formula; case; method; q_Bader(ads) [e]; adsorption-induced work function shift Δφ for a surface area of 0.93 nm² per adsorbate [eV]; highest harmonic wavenumber of the adsorbate [1/cm]
RuO(acac) adsorbed on the Ru(10-11) surface; acac: acetylacetonate; rev-vdW-DF2; -1.43; -0.90; 3051